Computed values

Q: What does DFT (r2SCAN) give for CeNp3O8 (space group Cmmm)?
A: The E_form is -3.70 eV atom⁻¹.

Task: estimate the DFT (r2SCAN) result for NiRu63 (space group Fmm2, #42).
Answer: E_form 0.01 eV atom⁻¹

Task: estimate the DFT (PBEsol) result for Ni13In9 (space group C2/m).
Answer: E_form -0.15 eV atom⁻¹

Q: What does r²SCAN+rVV10 give for GeSe2 (space group Fdd2, #43)?
A: The E_form is -0.29 eV atom⁻¹.
Experimentally, GeSe2 (phase not stated) has a formation enthalpy of -90 kJ/mol, or -0.311 eV/atom (298 K).

Task: estimate the DFT (r2SCAN) result for ScZrS2 (space group R-3m, #166) (no spin).
Answer: E_form -1.84 eV atom⁻¹

Task: estimate the DFT (r2SCAN) result for Ti7Al3C9 (space group P63/mmc) (no spin).
Answer: E_form -0.74 eV atom⁻¹

Q: What does r²SCAN+rVV10 give for EuZn5 (space group P6/mmm, #191)?
A: The E_form is -0.29 eV atom⁻¹.

Q: What does r²SCANh give for Sr7Mg16PtP16 (space group Cm, #8)?
A: The E_form is -1.05 eV atom⁻¹.